Q: What does r2SCAN give for Ca$_3$W$_3$N$_5$ (P$\bar{1}$)?
A: The Fermi-level DOS projected onto Ca 3d orbitals (per eV per Ca atom) is 0.14, the Fermi-level DOS projected onto W 5d orbitals (per eV per W atom) is 0.38 and the Fermi-level DOS projected onto N 2p orbitals (per eV per N atom) is 0.088.

Task: estimate the r2SCAN result for La6In5Ga (Cmmm).
Answer: Fermi-level DOS projected onto La 5d orbitals (per eV per La atom) 0.56, Fermi-level DOS projected onto La 4f orbitals (per eV per La atom) 0.056, Fermi-level DOS projected onto In 5s orbitals (per eV per In atom) 0.034, Fermi-level DOS projected onto In 5p orbitals (per eV per In atom) 0.20, Fermi-level DOS projected onto Ga 4s orbitals (per eV per Ga atom) 0.035 and Fermi-level DOS projected onto Ga 4p orbitals (per eV per Ga atom) 0.23